Calculated properties

Formula	Space group	Case	Functional	Result
SrTiO3	P4/mbm	on the lattice of SrHfO3	PBEsol	mean distance to the nearest neighbour 2.197 Å; mean distance from the Ti site to its 6 nearest neighbours 2.036 Å
Li1 Mn1 O2	P2/c	+3% shear strain between [001] and [010]	PBE	mean distance to the nearest neighbour 1.950 Å; shortest distance from Mn to its first shell of neighbours 1.903 Å; longest distance from Mn to its first shell of neighbours 1.946 Å
Nb1 S2 Se2 W1	P3m1	+3% biaxial strain in the (0001) plane, other dimensions held	PBE+D3(BJ)	mean distance to the nearest neighbour 2.501 Å; shortest distance from S to its first shell of neighbours 2.450 Å; longest distance from S to its first shell of neighbours 2.466 Å
As1 Cl1 La1 Rb1	R3m	on the lattice of CsLaAsCl	PBEsol	mean distance to the nearest neighbour 3.115 Å; mean distance from the Rb site to its 6 nearest neighbours 3.539 Å